First-principles data

tetragonal MgF₂, Hf-for-Mg substitution by r2SCAN with HSE06 band edges (remark: spin-orbit coupling matters here, and is left out; less sure for a partly filled d or f shell; the host's gap may be too narrow) => (0/+) level relative to the valence band maximum 8.38 eV, (0/+) level's depth below the conduction band minimum 1.08 eV, (-/0) level relative to the valence band maximum 8.97 eV, (-/0) level's depth below the conduction band minimum 0.49 eV
oxygen–magnesium neutral-atom pair in isolation, different orbitals for different spins, lowest state found by scalar-relativistic r2SCAN => excess of α over β electrons at an interatomic distance of 0.8 Å 0.00, excess of α over β electrons at an interatomic distance of 0.9 Å 0.00